First-principles data

compound & space group & case & theory & remark & reduction of the lattice thermal conductivity at 300 K [%] & added thermal resistivity at 300 K [m K/kW] \\
\hline
4H-SiC & P6_3mc & Pt_i defect, 4H polytype, neutral, 1e20 defects/cm³, averaged over directions & r2SCAN + T-matrix and Boltzmann transport & this method missed its lab check & 78 & 8.2 \\